First-principles data

single Sn atom on freestanding 1H-phase WSe2 monolayer with two Se vacancies on opposite faces at nearest sites by HSE06+rVV10 on r2SCAN+rVV10 geometries (remark: not checked against measurements) -> barrier to pass through the sheet from where it lands 2.80 eV
thermally activated ALD of IrSi using IrH(PF3)4/Si3H8 cycles on IrSi(011) terminated by silicon (cell edges b < a < c), doses: 10 Pa for 2 s then 100 Pa for 10 s, with 5 s purges by a mean-field microkinetic model on r2SCAN+rVV10//rev-vdW-DF2 (worse than guessing on published processes) (remark: this model missed its lab check; growth from the precursor alone may be false; saturation is unsure, as dense layers rebuild the surface; no growth of IrSi, with solid SiP favoured; that may be false, as this functional puts deposition too far uphill) -> net Ir growth per cycle (300 °C) 0.00 atoms/nm², net Si growth per cycle (300 °C) 0.00 atoms/nm²
β-silicon nitride (space group #176), C-on-Si substitution adjacent to interstitial H, charge -1, Cs symmetry, local vibrational mode: the highest of 4 found about its light atoms, mainly a stretch of C-H by HSE06 at r2SCAN's lattice (remark: the defect has a further local mode, which wasn't calculated) -> harmonic wavenumber 3060 cm-1
In-doped SiGe (F-43m, 7.3×10²⁰ cm⁻³, 3.12% of Ge sites substituted), neutral dopants arranged periodically in an ordered alloy, cell fixed to the undoped r2SCAN cell by r2SCAN (remark: not checked against measurements) -> change from spin-orbit coupling in the Fermi level's depth in the band (undoped host with as many holes in rigid bands) 0.055 eV
the gas-phase ion-pair formation e⁻ + ZrMeCl2 → ZrMeCl⁺ + Cl⁻ + e⁻ by CCSD(T)//ωB97X-D3(BJ) (remark: not checked against measurements) -> thermochemical threshold energy at 0 K 8.57 eV
adsorbed TaCl5 on clean NiAl(110), 1.08 intact molecules per nm² by vdW-DF2 (remark: the same calculation in r2SCAN+rVV10 missed its lab check) -> adsorption energy (negative if bound) -0.63 eV
2H polytype of MoS2 (P63/mmc) with phosphorus replacing 6.25% of the sulfur (2.3×10²¹ dopant atoms per cm³), bulk layered material, ordered neutral dopants, lattice constants fixed at pristine r2SCAN+rVV10 values, SOC neglected by HSE06 on r2SCAN+rVV10 geometries (remark: this method missed its lab check) -> optical effective mass (undoped host with as many holes in rigid bands) 0.880 m_e, unscreened plasma energy (undoped host with as many holes in rigid bands) 1.90 eV
PbHgNa2 (space group #63), r2SCAN-relaxed structure, c < b < a by PBEsol + Boltzmann transport with a constant relaxation time (remark: the same calculation in r2SCAN missed its lab check on Hall coefficients for a constant mean free path; a component's sign depends on the scattering that is assumed; so anisotropic that a polycrystal's value can lie far from the mean) -> ordinary weak-field Hall coefficient at 295 K (negative if electron-like) (field along a) -8.05 ×10⁻¹⁰ m³/C, ordinary weak-field Hall coefficient at 295 K (negative if electron-like) (field along b) 23.9 ×10⁻¹⁰ m³/C, ordinary weak-field Hall coefficient at 295 K (negative if electron-like) (field along c) 14.2 ×10⁻¹⁰ m³/C, ordinary weak-field Hall coefficient at 295 K (negative if electron-like) (averaged over directions) 10.0 ×10⁻¹⁰ m³/C
H-MoSTe-on-WSe2 bilayer (AbA CbC, upper layer S-Mo-Te from the interface outward), stacking listed bottom to top, anions in uppercase, layers strained to a common in-plane lattice constant by LDA (remark: not checked against measurements) -> valence band maximum relative to the vacuum above -3.846 eV, conduction band minimum relative to the vacuum above -3.551 eV
cyclo[CH2CH2CH2CHCH]* on Ni/Si-terminated NiSi(111) by rev-vdW-DF2 (remark: this method missed its lab check on binding energies) -> harmonic free energy of adsorption at 10 Pa (200 °C) -0.32 eV, harmonic free energy of adsorption at 10 Pa (300 °C) -0.04 eV, harmonic free energy of adsorption at 10 Pa (400 °C) 0.24 eV
the reaction CH3N* → CH2N* + H* on Mo(321) by harmonic transition-state theory on r2SCAN+rVV10//rev-vdW-DF2 (remark: the same calculation in rev-vdW-DF2 missed its lab check on barriers) -> log10 of the forward rate constant in s⁻¹ (200 °C) 8.4, log10 of the forward rate constant in s⁻¹ (300 °C) 9.1, log10 of the forward rate constant in s⁻¹ (400 °C) 9.5, log10 of the backward rate constant in s⁻¹ (300 °C, per site at unit coverages) 2.6
alpha-quartz silica (space group #154), Hf-on-Si substitution adjacent to an O vacancy, spin-polarized, total moment 0 μB at charge state +2 and 1 μB at charge state +1, not the lowest-energy structure but a metastable one at charge state +1 by DD-r2SCAN (remark: it has rearranged away from the named sites; one charge is never the lowest (negative U); an unsure charge correction; other motions may carry the capture; one vibration describes it poorly; such barriers missed their lab check, and real ones can be far lower) -> Marcus capture barrier (electron capture at charge +2) 0.76 eV
amorphous HfO2 with a surface OH density of 6.7 nm⁻², C atom (bonded to H, 2 C and Hf; one of 5 alike) of intact adsorbed HfCp(NMe2)3, coverage = 0.84/nm2 by r2SCAN+rVV10 (remark: one small patch, and a learned potential made the glass; at best metastable, as a reacted form is lower; a bond of the surface opens) -> bond length C-H 1.08 Å, shortest bond length C-C 1.41 Å, longest bond length C-C 1.42 Å, bond length C-Hf 2.58 Å, height above the adsorbate-free surface's top heavy atom 3.5 Å
W(110) with 0.9 I/nm² on the terrace, etch step *WI3 + *I → WI4(g) (the W is an adatom, and takes I from the terrace), 1.13 nm^2 surface supercell by RPBE//r2SCAN+rVV10 (remark: not checked against measurements; the initial surface has a lower form) -> reaction energy (to the adsorbed product in its lowest form found) 0.60 eV
gaseous ZnCl(OMe), name: chloro(methoxo)zinc by ωB97X-D3(BJ) -> Hirshfeld charge on the Zn atom 0.61 e, Hirshfeld charge on the Cl atom -0.29 e, Hirshfeld charge on the methoxo ligand -0.32 e
amorphous Ga-Zn oxide (Ga:Zn = 1:2), Zn atom (neighbours O at 1.89, 1.91 and 2.01 Å; nearest metal Zn at 2.76 Å; 2.25 Å from the defect) at an O vacancy (charge +1; the missing O was bonded to 1 Ga and 3 Zn; nearest metals Ga at 1.6 Å, Zn at 2.3 Å, Zn at 2.4 Å, Zn at 2.5 Å and Ga at 3.5 Å) by LAK on r2SCAN geometries (remark: a learned potential made the glass; this form is never the stable one in HSE06) -> net s spin on the atom (in its PAW sphere) 0.019 electrons, net p spin on the atom (in its PAW sphere) 0.035 electrons, net d spin on the atom (in its PAW sphere) 0.017 electrons
Ir (space group Fm-3m), Ar on Ir's site by RPBE + defect scattering theory -> residual resistivity in the dilute limit 5.26 μΩ cm per at.%
amorphous In-Zn mixed oxide with a molar In-to-Zn ratio of 1:1, O atom (bonded to 1 In and 3 Zn; 3.35 Å from the defect) at interstitial H (charge +1; as a hydroxyl; nearest metals Zn at 2.3 Å, Zn at 2.5 Å, In at 2.7 Å, Zn at 2.7 Å and In at 2.9 Å) by HSE06 on r2SCAN geometries (remark: such values missed their lab check; a learned potential made the glass; includes a lasting rearrangement of the glass) -> quadrupole coupling C_Q of ¹⁷O -1.78 MHz
reaction AlH2(CH3CH(CH3)O)* → AlH(CH3CH(CH3)O)* + H* on Al-terminated γ-TiAl(110) by harmonic transition-state theory on rev-vdW-DF2 (remark: this method missed its lab check on barriers; the saddle has no imaginary mode on a rigid slab) -> log10 of the forward rate constant in s⁻¹ (200 °C) 12.7, log10 of the forward rate constant in s⁻¹ (300 °C) 12.7, log10 of the forward rate constant in s⁻¹ (400 °C) 12.7, log10 of the backward rate constant in s⁻¹ (300 °C, per site at unit coverages) 8.3, log10 of the reaction probability per collision from the gas (300 °C) 0.0
amorphous InGaZnO4 quenched at 270 K/ps, Zn atom (bonded to 4 O at 1.93 to 2.12 Å), defect-free quenched configuration #1 by r2SCAN with semicore states (remark: such values missed their lab check; a learned potential made the glass) -> quadrupole coupling C_Q of ⁶⁷Zn 22.2 MHz
Ru (0001), bare, reaction NiCp2 → C10H9Ni* + H* (by C-H scission; NiCp2 = bis(cyclopentadienyl)nickel), at a gas pressure of 10 Pa, in a 1.01 nm² simulation cell by transition-state theory on r2SCAN+rVV10 (remark: this method missed its lab check on sticking probabilities; assumes that the H is carried off; crowded by its periodic images; the adsorbed molecule has a nearly broken bond) -> log10 of the net rate per site in s⁻¹, ignoring competing reactions (150 °C) 4.3, log10 of the net rate per site in s⁻¹, ignoring competing reactions (250 °C) 4.2, log10 of the net rate per site in s⁻¹, ignoring competing reactions (350 °C) 4.2, log10 of the net rate per site in s⁻¹, ignoring competing reactions (450 °C) 4.2
gas-phase reaction Si(CH3)2(N(CH3)2)2 + SiH(NH2)3 → SiH(CH3)2(N(CH3)2) + Si(NH2)3(N(CH3)2), second reactant: a molecular model of a hydride on nitride; surface modeled: silicon nitride by PBE0-D3(BJ)//ωB97X-D3(BJ) (remark: not checked against measurements) -> reaction enthalpy at 298 K -1.2 kJ/mol
reaction Ti(cyclo[CCHCHCHCH])Cl3* → TiCl3* + cyclo[CCHCHCHCH]* on Si-terminated C54-TiSi2(111) by RPBE//rev-vdW-DF2 (remark: this method puts whole depositions too far uphill; the surface itself rearranges) -> reaction energy (each species adsorbed separately) 0.76 eV
a-In–Ga–Zn–O with cation ratio In:Ga:Zn = 5:1:6, O atom (bonded to 4 In; 3.16 Å from the defect) at an O vacancy holding one H (charge +1; as H on metal; the missing O was bonded to 2 In and 2 Zn; nearest metals Zn at 2.2 Å, In at 2.2 Å, Zn at 2.6 Å, Zn at 2.6 Å and In at 2.7 Å) by r2SCAN (remark: not checked against measurements; a learned potential made the glass; without the cell's charged background, about 0.2 eV higher per unit of positive charge; with the core hole its sign may differ) -> initial-state O 1s binding-energy shift (relative to its element's mean in the defect-free film) 0.01 eV, initial-state O 1s binding-energy shift (relative to the same atom without the defect) 0.04 eV